crystal, symmetry, system, method, formation energy [eV]
Hf6RhSn2, P-62m, "neutral Sn-on-Hf antisite (13-fold site), 27-atom cell, from the pure elements", PET-OMat-S (machine-learned potential), 1.05